| Compound | Symmetry | Case | Theory | Remark | Electron effective mass [m₀] |
|---|---|---|---|---|---|
| Ag6AsPO6 | R3, no. 146 | - | DFT (r2SCAN) | - | 0.77 |
| Cs2K2Mg4Sb3As | I4mm | - | hybrid DFT (HSE06) | - | 0.18 |
| KCaBrI2 | P21/m, no. 11 | - | r2SCAN+D3(BJ) | - | 0.79 |
| AgCuIn2S4 | I-42m, no. 121 | - | DFT (r2SCAN) | - | 0.08 |
| AcFBrI | R3m, no. 160 | - | r2SCAN+D3(BJ) | - | 0.70 |
| SrPdF6 | R-3m, no. 166 | - | DFT-PBEsol | doubtful | 1.44 |
| ordered W0.6Mo0.4S2 | Cm, no. 8 | - | r2SCAN+D3(BJ) | doubtful | 0.68 |
| BeCu2GeS4 | C2, no. 5 | - | DFT (r2SCAN) | doubtful | 0.43 |
| KAuSeS | I4/m, no. 87 | - | DFT (r2SCAN) | - | 0.67 |
| Hf2Ti2SnS10 | C2/m, no. 12 | ultrathin sheet, number of layers: 1 | rVV10 | - | 0.52 |
| ordered AgCNTe0.75S0.25 | Pm, no. 6 | - | DFT (r2SCAN) | - | 0.73 |
| InGa4P4As | R3m | - | r2SCAN+rVV10 | - | 0.15 |
| ordered RhPSe0.5S0.5 | P21, no. 4 | - | mBJ | doubtful | 1.37 |
| ordered Mg0.4Hg0.6Te0.3S0.5Se0.2 | C2, no. 5 | - | DFT (r2SCAN) | - | 0.10 |
| Cs2AgCoI4Cl2 | C2/m, no. 12 | - | DFT-PBEsol | - | 1.27 |
| stannite Cu2CdGeS4 | - | - | DFT (LDA) | - | 0.08 |
| Lu4Te3SO3 | C2, no. 5 | - | DFT (r2SCAN) | doubtful | 0.08 |
| Cs2IBr3F2 | I4mm, no. 107 | - | mTASK | - | 0.73 |
| SrZn2F6 | P-31m, no. 162 | - | hybrid DFT (HSE06) | - | 0.53 |
| ThSe2Cl2 | C2/m, no. 12 | ultrathin sheet, number of layers: 1 | r2SCAN+D3(BJ) | - | 1.59 |
| Rb2LiAlF6 | P-3m1, no. 164 | - | HLE16 | - | 0.64 |
| ordered Hf0.25Zr0.75Se3 | Cm, no. 8 | - | r2SCAN+D3(BJ) | - | 0.42 |
| AlB2PAs2 | Imm2, no. 44 | - | HLE17 | - | 0.49 |
| FrMnBr3 | P63/mmc, no. 194 | - | LDA+U | not the ground state | 1.22 |
| BiAs3Se6 | P21/m | - | DFT-PBEsol | - | 0.14 |
| ordered Ba0.5Sr1.5SnO4 | Amm2, no. 38 | - | r2SCAN-L | - | 0.38 |
| ordered Mg0.2Hg0.4Zn0.4Te | Imm2, no. 44 | - | HISS | - | 0.10 |
| InBN2 | I-42d | - | HSEsol | - | 0.36 |
| Ba2AuP | R3m, no. 160 | - | r2SCAN+SOC | - | 0.46 |
| GaS | C2/m, no. 12 | ultrathin sheet, 2-layer slab | DFT (LDA) | - | 0.27 |
| InSeO3F | P21/m, no. 11 | - | r2SCAN+rVV10 | - | 0.60 |
| Cs2HfBr2Cl3I | Fmm2, no. 42 | - | TPSS | doubtful | 1.58 |